Computed values

At the GGA-PBEsol level, the neutral oxygen interstitial (O(i)) in half-Heusler GdNiBi (24-atom cell) shows a total magnetic moment per cell of 56 μ_B and a largest single-site spin moment (m_max) of 6.967 μ_B. At the rMS-RPBEl level, a neutral S interstitial in CoS2O6F2 [P-3] (33-atom cell) shows a total magnetic moment per cell of 9 μ_B and a largest single-site spin moment (m_max) of 2.724 μ_B. At the vdW-DF level, a zirconium-for-zinc substitution (Zr(Zn)) in ZnTe [#181] (1 in 12) (remark: doubtful: the moment doesn't fit the electron count, so bands are partly filled on this k-mesh) shows a total magnetic moment per cell of 1.667 μ_B and a largest single-site spin moment (m_max) of 1.261 μ_B. At the GGA-PBEsol level, an antimony-for-tellurium substitution (Sb(Te)) (10-fold site) in La2STe2 [#36] (1 in 12) shows a total magnetic moment per cell of 1 μ_B and a largest single-site spin moment (m_max) of 0.362 μ_B.